| Formula | Case | Method | Remark | Bond length Cl-Ta [Å] | Height above the adsorbate-free surface's top heavy atom [Å] |
|---|---|---|---|---|---|
| β-Si3N4(0001) termination carrying 6.0 NH2 + 6.0 NH per nm² | Cl atom (in Cl4Ta; bonded to Ta; one of 4 alike) of the adsorbed product of the step N-H* + TaCl5 → N-TaCl4* + HCl, at a coverage of 0.67/nm² | r²SCAN+rVV10 | the product may have lower forms | 2.35 | 2.6 |